Calculated properties

Task: estimate the RPBE on r2SCAN geometries result for Ru_{B} in HfB2 (P6/mmm) (remark: not checked against measurements; may not be converged with the cell's size).
Answer: solution energy (against bulk Ru and bulk B) 5.80 eV

Q: What does r2SCAN+rVV10 on r2SCAN geometries give for Al interstitial in hydrogenated amorphous silicon nitride (a-SiN:H, 20 at.% H) (charge state 0, ground-state site in each structural model, averaged over models) (remark: not checked against measurements; the glass is a bond-switching model; an electronic state is unsure; charge or spin leaves the guest in some cells; the guest binds to a flaw of the glass in some cells)?
A: The solution energy (against bulk Al) is 0.02 eV and the solution energy (against a free Al atom) is -3.71 eV.

Task: estimate the HSE06 on r2SCAN geometries result for interstitial Ir in amorphous SiO2 (charge state 0, ground-state site in each structural model, averaged over models) (remark: not checked against measurements; a learned potential made the glass).
Answer: solution energy (against a free Ir atom) -1.80 eV

Q: What does RPBE on r2SCAN geometries give for Zn_{N} in ZrN (Fm-3m) (Δμi ≤ 0 and vacancy E_f ≥ 0 as the only bounds on the rich limits, no limits from other compounds) (remark: not checked against measurements)?
A: The solution energy (Zr-rich, Zn from bulk Zn) is 3.30 eV and the solution energy (N-rich, Zn from bulk Zn) is 5.27 eV.

Task: estimate the DD-PBE0 on r2SCAN geometries result for an extra Ru atom in phosphosilicate glass with one P to eight Si (charge state +3, EF at midgap, averaged over the lowest-energy site of each cell) (remark: not checked against measurements; the glass is a bond-switching model).
Answer: solution energy (against a free Ru atom) 1.66 eV

Q: What does RPBE on r2SCAN geometries give for Ru on Ti's site in TiAl3 (I4/mmm) (rich limits set by the pure elements or spontaneous vacancies, ignoring other compounds) (remark: not checked against measurements)?
A: The solution energy (Ti-rich, Ru from bulk Ru) is 0.08 eV and the solution energy (Al-rich, Ru from bulk Ru) is -1.47 eV.

Q: What does r2SCAN+rVV10 on rescaled r2SCAN geometries give for one O atom captured by the Ni monovacancy in Ni3Al (Pm-3m) (O with 4 neighboring Ni, incl. vacancy formation, μ_O from H2O with H2 released, μ_Ni from pure Ni) (remark: not checked against measurements; run without spin, though r2SCAN would give the crystal moments)?
A: The solution energy (without zero-point energy) is 2.47 eV and the solution energy (with zero-point energy from r2SCAN) is 2.23 eV.

Task: estimate the PBEsol on rescaled r2SCAN geometries result for one F atom captured by the O monovacancy in IrO2 (P42/mnm) (F adjacent to 3 Ir and 1 O, including the cost of creating the O vacancy, relative to gas-phase F2 and pure oxygen) (remark: not checked against measurements).
Answer: solution energy (without zero-point energy) 0.55 eV and solution energy (with zero-point energy from r2SCAN) 0.59 eV

Task: estimate the DFT (r2SCAN) result for Ni_{Ti} in TiC (Fm-3m) (remark: not checked against measurements).
Answer: solution energy (against bulk Ni and bulk Ti) 4.93 eV

Task: estimate the optB86b-vdW on r2SCAN geometries result for Fe on Sc's site in Al3Sc (Pm-3m) (remark: not checked against measurements).
Answer: solution energy (against bulk Fe and bulk Sc) 2.46 eV

Task: estimate the PBE0-D3(BJ) on r2SCAN+rVV10 geometries result for one H2 molecule in Ta2O5 with an amorphous structure (most favorable site in one cell, center to nearest glass atom 2.5 Å before insertion, shortest contact after insertion 2.18 Å for H–O) (remark: not checked against measurements; a learned potential made the glass).
Answer: solution energy (from the free gas, negative if bound) -0.09 eV

Task: estimate the RPBE on r2SCAN geometries result for an extra Mo atom in amorphous TaB2 (relaxed from the largest voids, mean over sites) (remark: not checked against measurements; a learned potential made the glass).
Answer: solution energy (against bulk Mo) 0.35 eV